{"formula": "AlAs", "sg": "F-43m", "case": "screw-oriented perfect dislocation, b = 1/2⟨110⟩, ξ ∥ ⟨110⟩, most favourable core geometry identified, periodic array of dipoles with cores spaced 19 Å", "xc": "DFT (r2SCAN)", "remark": "the same calculation in HSE06 missed its lab check", "highest occupied level relative to the bulk VBM, over both cores (bulk band gap 1.81 eV) [eV]": 0.62, "E_LUMO − E_VBM(bulk), lowest over both cores (bulk E_g = 1.81 eV) [eV]": 1.52}